Simulation summary

* PtFe2 [Fd-3m]: optB88-vdW density of electronic states g(E) within roughly 0.4 eV on either side of the Fermi level 0.881 states/eV per atom, spin polarization near the Fermi level -4.91 %, highest spin moment of any atom 2.346 μB
* AlIn5As3Sb3 [Amm2]: HSE06 density of electronic states g(E) within roughly 0.4 eV on either side of the Fermi level 0.289 states/eV per atom
* δ′-NbN [P63/mmc]: r²SCAN+SOC density of electronic states g(E) within roughly 0.4 eV on either side of the Fermi level 0.194 states/eV per atom
* In4MnMgS8 [R3m], Sn on the In site (4-fold site), 1 of 8 replaced: HSE06 (remark: not the ground state) density of electronic states g(E) within roughly 0.4 eV on either side of the Fermi level 0.054 states/eV per atom, spin polarization near the Fermi level -15.67 %, total spin moment m_s of the cell 9.555 μB, highest spin moment of any atom 4.572 μB